First-principles data

Task: estimate the HSE06 result for a neutral missing Te atom ($\mathrm{v_{Te}}$) (next to 3 Zn) in a sheet of SnZnTe$_{2}$ (36-atom cell) (remark: doubtful).
Answer: IP 4.82 eV

Task: estimate the HSE06 result for Ge(0 0 1) in P4$_{2}$/mnm (10.0 Å film, hydrogen-capped).
Answer: IP 5.38 eV

Task: estimate the r2SCAN result for ordered AlP$_{0.25}$As$_{0.25}$Sb$_{0.5}$(11$\bar{2}$0) in P3m1 (4.1 Å film).
Answer: IP 5.70 eV

Task: estimate the HSE06 result for ordered In$_{0.5}$Ga$_{0.5}$BAs$_{2}$(0 1 0) in P1 (7.4 Å film).
Answer: IP 5.39 eV

Q: What does HSE06+D3 give for a 2D slab of ordered Hf$_{0.5}$Ti$_{0.5}$S$_{2}$ in C2/m (2 layers)?
A: The IP is 6.62 eV.

Task: estimate the PBEsol result for Cd$_{2}$CuP$_{2}$O$_{8}$(0 0 1) in P$\bar{1}$ (13.0 Å film).
Answer: IP 6.31 eV

Task: estimate the HLE17 result for a 2D slab of TiS$_{3}$ in Cmcm (1 layer).
Answer: IP 6.91 eV

Task: estimate the r²SCAN+D3(BJ)-ATM result for a 2D slab of ordered W$_{0.6}$Mo$_{0.4}$S$_{2}$ in Cm (1 layer).
Answer: IP 6.01 eV

Task: estimate the vdW-DF2 result for the (10-10) surface of Li3LaAs2 in P-3m1 (7.5 Å film).
Answer: IP 4.09 eV

Task: estimate the r²SCAN+D3(BJ)+SOC result for a sheet of InGa5Te3Se3 in Cm (1 layer) (remark: doubtful).
Answer: IP 5.27 eV

Task: estimate the LDA result for Pb$_{3}$Sn$_{2}$S$_{3}$Se$_{2}$(1 0 0) in I4mm (8.4 Å film).
Answer: IP 4.74 eV

Task: estimate the vdW-DF-cx result for a 2D slab of InRhBr$_{6}$ in C2 (1 layer).
Answer: IP 6.51 eV

Q: What does HISS give for a sheet of Bi2In3SbTe9 (remark: doubtful)?
A: The IP is 5.78 eV.

Q: What does HSE06 give for ZnSe(11$\bar{2}$0) in R3m (4.0 Å film)?
A: The IP is 6.58 eV.
In the lab, ZnSe (F-43m) shows an ionisation energy of 6.82 eV (vacuum-cleaved surface).

Q: What does HSE06 give for ordered In$_{0.2}$Al$_{0.8}$P$_{0.2}$Sb$_{0.8}$(1 0 0) in I$\bar{4}$ (9.6 Å film)?
A: The IP is 5.21 eV.

Q: What does r2SCAN give for ordered Cd$_{0.5}$Hg$_{0.5}$S(11$\bar{2}$0) in R3m (8.3 Å film)?
A: The IP is 6.03 eV.